the F2/m-HfO2(-111) adsorption system, fluorinated surface with 18.3 fluorine atoms/nm² (coverage 0.76 per nm², reacted: split into 2 × F (on Hf), 1 F-F bond opened) was studied in HSE06-D3//r²SCAN+rVV10 (remark: not checked against measurements; the surface is metastable, as it has a lower form; other products may be lower), where its reactive chemisorption energy, gas-phase reference (negative = exothermic) equals -3.10 eV.
Within RPBE-D3//r²SCAN+rVV10, SiI4 on bare TiO2 anatase (101) (coverage 0.86 per nm², reacted: split into SiI3 (on O and Ti) and I (on Ti), 1 I-Si bond opened) (remark: not checked against measurements; other products may be lower) is found to have a reactive chemisorption energy, gas-phase reference (negative = exothermic) of -1.53 eV.
Within ωB97M-V//r²SCAN+rVV10, SiMeCl3 adsorbed on bare Ge(100), with buckled dimers (p(2×2)) (coverage 0.78 per nm², reacted: split into SiCH3Cl2 (on Ge) and Cl (on Ge), 1 Si-Cl bond opened) (remark: the same calculation in r2SCAN+rVV10 missed its lab check; other products may be lower) is found to have a reactive chemisorption energy, gas-phase reference (negative = exothermic) of -1.85 eV.
Within HSE06-D3//r²SCAN+rVV10, HF adsorbed on bare β-Si3N4(10-10) (coverage 0.76 per nm², reacted: split into F (on Si) and H (on N), 1 F-H bond opened) (remark: not checked against measurements; other products may be lower) is found to have a reactive chemisorption energy, gas-phase reference (negative = exothermic) of -4.65 eV.
SiCl4 on Mo(110) bearing a (2×1) half layer of O at threefold sites (coverage 0.89 per nm², reacted: split into SiCl3 (on O) and Cl (on Mo), 1 Si-Cl bond opened) was studied in r²SCAN+rVV10 (remark: not checked against measurements; other products may be lower), where its reactive chemisorption energy, gas-phase reference (negative = exothermic) equals -2.07 eV.
Within r²SCAN+rVV10, CO2 adsorbed on AlN(0001) with NH2 on 3/4 of the top Al atoms and NH3 on the remaining 1/4 (coverage 1.00 per nm², reacted: CH2NO2 (with NH2 from the surface, on Al)) (remark: not checked against measurements; the slab has an unscreened polarization field; other products may be lower) is found to have a reactive chemisorption energy, gas-phase reference (negative = exothermic) of -1.02 eV.
AlMe2(OiPr) adsorbed on amorphous SiO2 with 4.1 OH per nm² (coverage 0.69 per nm², reacted: split into AlC4H10O (on O) and CH3 (on Si), 1 Al-C bond opened) was studied in r²SCAN+rVV10 (remark: this method missed its lab check; one small patch, and a learned potential made the glass; counts from the monomer, though the vapour can be largely dimers; the surface is metastable, as it has a lower form; other products may be lower), where its reactive chemisorption energy, gas-phase reference (negative = exothermic) equals -2.31 eV.
Within r²SCAN+rVV10, H2S adsorbed on bare amorphous InGaZnO4 (coverage 0.86 per nm², reacted: split into SH (on Zn) and H (on O), 1 S-H bond opened) (remark: not checked against measurements; one small patch, and a learned potential made the glass; other products may be lower) is found to have a reactive chemisorption energy, gas-phase reference (negative = exothermic) of -2.08 eV.
Ga2Cl6 on unpassivated, bare Cu(111) (coverage 1.14 per nm², reacted: split into Ga2Cl3 (on Cu) and 3 × Cl (on Cu), 4 Ga-Cl bonds opened) was studied in vdW-DF2 (remark: the same calculation in r2SCAN+rVV10 missed its lab check; other products may be lower), where its reactive chemisorption energy, gas-phase reference (negative = exothermic) equals -1.90 eV.
Within RPBE, B2H6 on unpassivated, bare Ta(110) (coverage 0.81 per nm², reacted: split into 2 × BH2 (on Ta) and 2 × H (on Ta), 4 B-H bonds opened) (remark: the same calculation in r2SCAN+rVV10 missed its lab check) is found to have a reactive chemisorption energy, gas-phase reference (negative = exothermic) of -3.80 eV.
Within ωB97M-V//r²SCAN+rVV10, SiHCl3 adsorption on clean Ia-3 Y2O3(111) (coverage 0.52 per nm², reacted: split into SiHCl2 (on O) and Cl (on Y), 1 Si-Cl bond opened) (remark: not checked against measurements; other products may be lower) is found to have a reactive chemisorption energy, gas-phase reference (negative = exothermic) of -4.21 eV.
HCl(ads) on bare monoclinic-phase ZrO2(001) (coverage 0.93 per nm², reacted: split into Cl (on Zr) and H (on O), 1 Cl-H bond opened) was studied in RPBE-D3//r²SCAN+rVV10 (remark: not checked against measurements; the surface is metastable, as it has a lower form), where its reactive chemisorption energy, gas-phase reference (negative = exothermic) equals -2.34 eV.
O2 adsorbed on bare Al(111) (coverage 0.91 per nm², reacted: split into 2 × O (on Al), 1 O-O bond opened) was studied in rev-vdW-DF2 (remark: the same calculation in r2SCAN+rVV10 missed its lab check), where its reactive chemisorption energy, gas-phase reference (negative = exothermic) equals -9.25 eV.
Within r²SCAN+rVV10, SiF4 adsorbed on the clean p(2×2) Si0.5Ge0.5(100) surface with buckled dimers (coverage 0.82 per nm², reacted: split into SiF3 (on Ge) and F (on Si), 1 Si-F bond opened) (remark: this method missed its lab check; one random arrangement of the alloy; other products may be lower) is found to have a reactive chemisorption energy, gas-phase reference (negative = exothermic) of -1.47 eV.
Within rev-vdW-DF2, AlMe2(OiPr) adsorbed on Ir(111), with a quarter layer of O in fcc hollows (2×2) (coverage 0.98 per nm², reacted: split into AlC4H10O (on Ir and O) and CH3 (on O), 1 Al-C bond opened) (remark: not checked against measurements; counts from the monomer, though the vapour can be largely dimers; other products may be lower) is found to have a reactive chemisorption energy, gas-phase reference (negative = exothermic) of -3.12 eV.
Within RPBE-D3//r²SCAN+rVV10, adsorbed AlCl3 on rutile SnO2(110) after fluorination to 4.7 terminal plus 4.7 bridging F per nm² (coverage 0.78 per nm², reacted: split into AlFCl2 (with F from the surface, on F) and Cl (on Sn), 1 Al-Cl bond opened) (remark: not checked against measurements; depends on the slab's thickness; counts from the monomer, though the vapour can be largely dimers; other products may be lower) is found to have a reactive chemisorption energy, gas-phase reference (negative = exothermic) of -1.45 eV.
Pt(MeCp)Me3 adsorbed on bare Si(100), with buckled dimers (p(2×2)) (coverage 0.85 per nm², reacted: split into PtC8H13 (on Si) and CH3 (on Si), 4 Pt-C bonds opened) was studied in ωB97M-V//r²SCAN+rVV10 (remark: the same calculation in r2SCAN+rVV10 missed its lab check; other products may be lower), where its reactive chemisorption energy, gas-phase reference (negative = exothermic) equals -4.41 eV.
HCl on clean TiN(100) (coverage 0.86 per nm², reacted: split into Cl (on Ti) and H (on Ti), 1 Cl-H bond opened) was studied in vdW-DF2 (remark: the same calculation in r2SCAN+rVV10 missed its lab check), where its reactive chemisorption energy, gas-phase reference (negative = exothermic) equals -1.69 eV.
BCl3 on unpassivated, bare W(110) (coverage 0.88 per nm², reacted: split into BCl (on W) and 2 × Cl (on W), 2 B-Cl bonds opened) was studied in vdW-DF2 (remark: the same calculation in r2SCAN+rVV10 missed its lab check; other products may be lower), where its reactive chemisorption energy, gas-phase reference (negative = exothermic) equals -3.18 eV.
Within rev-vdW-DF2//r²SCAN+rVV10, SiCl4 on clean tetragonal SrTiO3(001) with an outermost TiO2 layer (coverage 0.83 per nm², reacted: split into SiCl2 (on O and Ti) and 2 × Cl (on Ti), 2 Si-Cl bonds opened) (remark: not checked against measurements; the real surface's reconstruction is left out; other products may be lower) is found to have a reactive chemisorption energy, gas-phase reference (negative = exothermic) of -2.95 eV.
HCl adsorbed on a clean amorphous Al2O3 surface (coverage 0.90 per nm², reacted: split into Cl (on Al) and H (on O), 1 Cl-H bond opened) was studied in ωB97M-V//r²SCAN+rVV10 (remark: not checked against measurements; one small patch, and a learned potential made the glass; other products may be lower), where its reactive chemisorption energy, gas-phase reference (negative = exothermic) equals -2.34 eV.
Within rev-vdW-DF2//r²SCAN+rVV10, HBr/fluorinated β-Ga2O3(010) (F_t 2.9 nm⁻², F_br 8.7 nm⁻²) (coverage 0.73 per nm², reacted: split into Br (on Ga) and H (on F), 1 Br-H bond opened) (remark: not checked against measurements; the surface is metastable, as it has a lower form; other products may be lower) is found to have a reactive chemisorption energy, gas-phase reference (negative = exothermic) of -0.90 eV.
Within rev-vdW-DF2//r²SCAN+rVV10, SiCl4 adsorbate on non-crystalline Ta2O5 with an areal density of 4.7 OH groups per nm² (coverage 0.79 per nm², reacted: split into SiCl3 (on O) and Cl (unbound), 1 Si-Cl bond opened) (remark: not checked against measurements; one small patch, and a learned potential made the glass; the surface is metastable, as it has a lower form; other products may be lower) is found to have a reactive chemisorption energy, gas-phase reference (negative = exothermic) of -1.62 eV.
TiCl4 on clean RuAl(110) (coverage 1.00 per nm², reacted: split into TiCl3 (on Al and Ru) and Cl (on Al and Ru), 1 Ti-Cl bond opened) was studied in vdW-DF2 (remark: the same calculation in r2SCAN+rVV10 missed its lab check; other products may be lower), where its reactive chemisorption energy, gas-phase reference (negative = exothermic) equals -1.67 eV.
ClF3/H:4H-SiC(0001), with each top-layer Si bonded to a single H (coverage 1.02 per nm², reacted: split into FCl (unbound) and 2 × F (on Si), 2 Cl-F bonds opened) was studied in r²SCAN+rVV10 (remark: not checked against measurements; other products may be lower), where its reactive chemisorption energy, gas-phase reference (negative = exothermic) equals -6.92 eV.
Within r²SCAN+rVV10, SiH4 adsorption on clean P6_3mc ZnO(10-10) (coverage 0.75 per nm², reacted: split into SiH3 (on O) and H (on Zn), 1 Si-H bond opened) (remark: not checked against measurements; other products may be lower) is found to have a reactive chemisorption energy, gas-phase reference (negative = exothermic) of -1.67 eV.
AlMe2Cl adsorbed on bare α-MoO3(010) (coverage 0.77 per nm², reacted: its Al on 2 O, rearranged, and in the adsorbate 1 Al-C bond opened and 1 C-C bond formed) was studied in r²SCAN+rVV10 (remark: not checked against measurements; electrons probably enter the slab's conduction band, so it's sensitive to the cell and method; counts from the monomer, though the vapour can be largely dimers; other products may be lower), where its reactive chemisorption energy, gas-phase reference (negative = exothermic) equals -2.91 eV.
Within rev-vdW-DF2, Sn(NMe2)4 adsorbed on bare Co(0001) (coverage 0.68 per nm², reacted: split into SnC6H18N3 (on Co) and C2H6N (on Co), 1 Sn-N bond opened) (remark: the same calculation in r2SCAN+rVV10 missed its lab check; other products may be lower) is found to have a reactive chemisorption energy, gas-phase reference (negative = exothermic) of -3.59 eV.
Within rev-vdW-DF2, MoF6 adsorbed on bare Ru(0001) (coverage 0.99 per nm², reacted: split into MoF5 (on Ru) and F (on Ru), 1 Mo-F bond opened) (remark: the same calculation in r2SCAN+rVV10 missed its lab check; other products may be lower) is found to have a reactive chemisorption energy, gas-phase reference (negative = exothermic) of -1.97 eV.
HF adsorbed on bare tetragonal W2N(001), of the β-Mo2N type (coverage 0.68 per nm², reacted: split into F (on W) and H (on W), 1 F-H bond opened) was studied in rev-vdW-DF2 (remark: the same calculation in r2SCAN+rVV10 missed its lab check; the surface is metastable, as it has a lower form; other products may be lower), where its reactive chemisorption energy, gas-phase reference (negative = exothermic) equals -2.36 eV.
MoOCl4 on clean Cu2O(111) (coverage 0.81 per nm², reacted: split into MoOCl3 (on Cu and O) and Cl (on Cu), 1 Mo-Cl bond opened) was studied in RPBE-D3//r²SCAN+rVV10 (remark: not checked against measurements; the surface is metastable, as it has a lower form; other products may be lower), where its reactive chemisorption energy, gas-phase reference (negative = exothermic) equals -4.39 eV.
octafluorocyclobutane adsorbed on bare θ-TaN(0001), ending in Ta (coverage 1.12 per nm², reacted: split into C4F6 (unbound) and 2 × F (on Ta), 2 C-F bonds opened) was studied in rev-vdW-DF2 (remark: the same calculation in r2SCAN+rVV10 missed its lab check; the surface is metastable, as it has a lower form; other products may be lower), where its reactive chemisorption energy, gas-phase reference (negative = exothermic) equals -4.72 eV.